First-principles data

r²SCAN+U predicts that a (110)-oriented surface of brownmillerite-type Sr2MnGaO5 (outermost layer a half-occupied layer of Mn, subsurface SrO, from the bulk band edges) has an E_vac − E_VBM of 4.32 eV.

r²SCAN+U predicts that a (010)-oriented surface of Ba1 Co1 F4 in Cc (outermost layer F, subsurface F and Ba, from the bulk band edges) has an E_vac − E_VBM of 6.41 eV.

DFT (r2SCAN) gives a (20-1)-oriented surface of Fe1 Mo2 S4 in C2/c (outermost layer a half-occupied layer of S, subsurface Mo, Mo, a half-occupied layer of S, a half-occupied layer of S, 2 S and 2 S, from the bulk band edges) an E_vac − E_VBM of 4.98 eV.

DFT (r2SCAN) gives a (30-1)-oriented surface of Cd2 O1 S1 in Cm (outermost layer OS (out of CdO2S2), subsurface 2 Cd, from the bulk band edges) an E_vac − E_VBM of 6.08 eV.

DFT (r2SCAN) gives a (20-1)-oriented surface of Nb1 O5 Ta1 in Cc (outermost layer O, subsurface O, O, Ta, a half-occupied layer of O and Nb, from the bulk band edges) an E_vac − E_VBM of 9.56 eV.

hybrid DFT (HSE06) gives the (101) surface of BaCuTeF in P4/nmm (ending in Te over CuF, from the bulk band edges) an E_vac − E_VBM of 4.49 eV.

DFT (r2SCAN) gives a (010)-oriented surface of Ag1 Ca1 F3 in Pnma (outermost layer a half-occupied layer of AgF, subsurface F, from the bulk band edges) an E_vac − E_VBM of 6.75 eV.

hybrid DFT (HSE06) gives a (101)-oriented surface of Ga2 Ge1 S1 in I-42d (outermost layer a half-occupied layer of Ga, subsurface S, Ga and S, from the bulk band edges) an E_vac − E_VBM of 5.14 eV.